Simulation summary

SrAu6Si in R-3m, (10-10) surface, 7.7 Å film; DFT-HSE06 (remark: doubtful: it includes the strain energy of another functional's geometry); specific surface energy: 0.5 J m-2
Co2La2Mg3(100) slab in No. 12, 14.9 Å thin film; PBEsol+DMFT; largest screened d-shell local moment in the paramagnetic phase: 0.368 μ_B; maximum instantaneous local moment of a d shell: 1.473 μ_B; quasiparticle mass renormalization: 1.384
Ag2CdS2Se2Sn in No. 1; DFT-PBEsol; average volume per atom: 25 Å3/atom
CaMg3Cu3 in P63/m, (0001) surface, 4.2 Å film; DFT-r2SCAN; mean nearest-neighbor separation: 2.582 Å; slab thickness between the outermost nuclei: 3.434 Å; minimum interatomic distance: 2.468 Å
SiC, P substituting for Si in a sheet, 2.78% P; TASK; EA: 2.1 eV
zinc telluride (ZnTe), point defect Rh(Zn), 1/16 substitution; DFT-PBEsol (remark: doubtful: the moment doesn't fit the electron count, so bands are partly filled on this k-mesh); M_tot per cell: 2.808 μ_B; maximum spin magnetic moment on a single atom: 1.213 μ_B
Al2MnV in No. 216; HISS; calculated VBM–CBM gap: 0.4 eV
Sr2AuGe3 in Fmmm, neutral Au vacancy, 24-atom cell; rMS-RPBEl; N(E) within ~0.4 eV of EF: 0.293 states/eV per atom
C6Ge4SiSn5 in No. 8; PET-MAD-S 1.6 (machine-learned potential); average volume per atom: 17 Å3/atom
Ti2Ag in I4/mmm, Sn substituting for Ti, 1 in 18; DFT (LDA); N(E) within ~0.4 eV of EF: 0.843 states/eV per atom
LaLi2NaP2(11-20) slab in No. 164, 8.6 Å thin film; DFT-PBEsol; ionisation energy: 3.7 eV
alpha-Bi$_{2}$Se$_{3}$, aluminum on the bismuth site, sublattice concentration 1/14; DFT-r2SCAN (remark: doubtful: it includes the strain energy of another functional's geometry); substitution energy E_sub: -0.9 eV
CCr2O in No. 63; DFT-PBEsol (remark: doubtful: the cells may be in different spin or electronic states, so their differences needn't come from the stated change); lattice parameter along the a axis: 2.904 Å; unit-cell parameter b: 5.026 Å; lattice constant c: 9.500 Å; crystal density: 6.324 g/cm³; mean nearest-neighbor separation: 2.003 Å; average distance between Cr and its 6 nearest neighbours: 2.060 Å
Al6CoGa2 in No. 189; DFT-PBEsol; N(E) within ~0.2 eV of EF: 0.265 states/eV per atom; polycrystalline shear modulus in the Voigt-Reuss-Hill approximation: 47.52 GPa; VRH Young's modulus: 121.0 GPa; C11: 175.7 GPa; C12: 53.04 GPa; C13: 62.83 GPa
CoRhZr2 in No. 63; DFT-PBEsol; transverse acoustic velocity vT in polycrystalline form: 2.462 km s⁻¹; ΘD (elastic): 322.4 K
S3SnSr2(110) slab in No. 15, 10.8 Å thin film; mTASK; ionisation energy: 3.8 eV
HfNi2Si2 in No. 139, point defect Li(Ni), 1/10 substitution; r2SCAN+rVV10; N(E) within ~0.4 eV of EF: 0.460 states/eV per atom
ordered Ta0.25Nb0.75N in No. 44; DFT-PBEsol; formation enthalpy: -1.4 eV atom⁻¹
Ag3O in No. 162; HSEsol; N(E) within ~0.4 eV of EF: 0.080 states/eV per atom
SbScY in No. 129; DFT-HSE06 (remark: doubtful: it includes the strain energy of another functional's geometry); formation enthalpy: -1.0 eV atom⁻¹
Ir3Pt(11-20) slab in No. 166, 8.2 Å thin film; DFT-HSE06; WF: 5.0 eV
K$_{2}$CoS$_{2}$ in Ibam, substitutional Rb impurity at the K site, sublattice concentration 1/12; r2SCAN+rVV10 (remark: not the ground state; doubtful: it includes the strain energy of another functional's geometry); substitution energy E_sub: 0.0 eV
SiGe2N4 in P21/m, (010) surface, 4.5 Å film; SCAN; ionisation energy: 6.2 eV
Sc5SiTe4 in No. 87; DFT-HSE06; N(E) within ~0.2 eV of EF: 0.503 states/eV per atom